r2SCAN ΔSCF on r2SCAN+rVV10 geometries predicts that a C atom (in C4H10O2Sb; bonded to 2 H, O and C; one of 2 alike) of the adsorbed product of the step O-H* + Sb(OEt)3 → O-Sb(OEt)2* + EtOH on hydroxylated α-Al2O3(0001), with 15.3 bridging OH per nm² (coverage 0.73 per nm²) (remark: its lab check passed, but had no case like this; the product may have lower forms; less sure, as electrons probably drifted into a level that the hole pulls down) has a C 1s core ionization energy (relative to the vacuum level of the surface with no adsorbate, calibrated using one experimental peak) of 290.42 eV.
PBEsol ΔSCF on r2SCAN+rVV10 geometries gives a C atom (bonded to O and 3 C) of intact adsorbed tBuOH on hydroxyl-covered monoclinic HfO2(-111) with OH densities of 2.3 nm⁻² (terminal) and 2.3 nm⁻² (bridging) (adsorption density 0.76 nm⁻²) (remark: its lab check passed, but had no case like this) a C 1s core ionization energy (relative to the vacuum level of the surface with no adsorbate, calibrated using one experimental peak) of 291.94 eV.
HSE06 ΔSCF on r2SCAN+rVV10 geometries gives a C atom (in C12H33HfN4; bonded to 2 H, N and C; C-N 1.46 Å, C-C 1.52 Å; one of 2 alike) of reacted Hf(NEtMe)4 (turned into C12H33HfN4 (with H from the slab, on O)) on hydroxylated bixbyite In2O3(111) surface with 3.4 bridging OH groups per nm² (adsorption density 0.56 nm⁻²) (remark: its lab check passed, but had no case like this; other products may be lower) a C 1s core ionization energy (relative to the vacuum level of the surface with no adsorbate, calibrated using one experimental peak) of 290.00 eV.